DFT results

When Zr₃CuC [#63] is calculated with r²SCAN, the G is 68 GPa and the Young's modulus is 176 GPa.
When K₄MgCl₆ [#229] is calculated with r2SCAN+rVV10, the G is 11 GPa and the Young's modulus is 26 GPa.
We ran r²SCAN on pyrochlore Cd₂Sb₂O₇ and found that its G is 94 GPa and its Young's modulus is 240 GPa.
We ran r2SCAN+rVV10 on Cu₂MgGeTe₄ [#82] and found that its G is 21 GPa and its Young's modulus is 56 GPa.
When Sr2CrO3Cl [P4/nmm] is calculated with r2SCAN+U, the G is 52 GPa and the Young's modulus is 128 GPa.
When L10 PdPt [#123] is calculated with r2SCAN+rVV10, the G is 65 GPa and the Young's modulus is 177 GPa.
We ran r²SCAN on Er3InN [Pm-3m] and found that its G is 76 GPa and its Young's modulus is 181 GPa.
We ran r²SCAN on RaP₈ [#2] and found that its G is 28 GPa and its Young's modulus is 68 GPa.
When Mn4GaAl5 [P4/mmm] is calculated with r²SCAN, the G is 69 GPa and the Young's modulus is 170 GPa.
We ran r2SCAN+rVV10 on Al₄Sb₃P [#121] and found that its G is 36 GPa and its Young's modulus is 91 GPa.
When Sr2ZnGe2O7 [P-421m] is calculated with r²SCAN, the G is 38 GPa and the Young's modulus is 100 GPa.
When CaCdSeS [P3m1] is calculated with r²SCAN, the G is 12 GPa and the Young's modulus is 32 GPa.
When Sc₂CoAl₈ [#123] is calculated with r²SCAN, the G is 80 GPa and the Young's modulus is 190 GPa.
We ran r²SCAN on In2AlN3 [Cm] and found that its G is 72 GPa and its Young's modulus is 188 GPa.
We ran r²SCAN on CuNi₄S₈ [#216] and found that its G is 40 GPa.
When Ba₂SnSe₃F₂ [#62] is calculated with r²SCAN, the G is 22 GPa and the Young's modulus is 55 GPa.
We ran r²SCAN on CrVO4-type TiPO4 [Cmcm] and found that its G is 64 GPa and its Young's modulus is 160 GPa.
We ran r²SCAN on CaMg8 [I4/mmm] and found that its G is 15 GPa and its Young's modulus is 40 GPa.
When Ni7B3 [P63mc] is calculated with r²SCAN, the G is 74 GPa and the Young's modulus is 202 GPa.
We ran r2SCAN+rVV10 on K₂AgIrCl₆ [#164] and found that its G is 5 GPa and its Young's modulus is 13 GPa.
When Al₂SnO₅ [#2] is calculated with r²SCAN, the G is 74 GPa and the Young's modulus is 192 GPa.
We ran r2SCAN+rVV10 on ZnC2O4N4H6 [Pc] and found that its G is 16 GPa and its Young's modulus is 41 GPa.
We ran r2SCAN+U on Mn₂V₃O₈ [#12] and found that its G is 48 GPa and its Young's modulus is 131 GPa.
When CdSiAsP [Cc] is calculated with r2SCAN+rVV10, the G is 38 GPa and the Young's modulus is 98 GPa.
When Ta₂SnC [#194] is calculated with r²SCAN, the G is 85 GPa and the Young's modulus is 222 GPa.
When Sc₄CoNi₂ [#166] is calculated with r²SCAN, the G is 43 GPa and the Young's modulus is 111 GPa.
We ran r2SCAN+U on CrTi₂O₆ [#12] and found that its G is 109 GPa and its Young's modulus is 281 GPa.
When CoFeO(PO₄) [#62] is calculated with r2SCAN+U, the G is 55 GPa and the Young's modulus is 147 GPa.
We ran r²SCAN on CdGaON [#29] and found that its G is 53 GPa and its Young's modulus is 143 GPa.
When Hf₂CdN [#194] is calculated with r²SCAN, the G is 86 GPa and the Young's modulus is 215 GPa.
When Ta5Ga3 [I4/mcm] is calculated with r²SCAN, the G is 94 GPa and the Young's modulus is 242 GPa.
We ran r²SCAN on Zr₂P₃S [#99] and found that its G is 76 GPa and its Young's modulus is 191 GPa.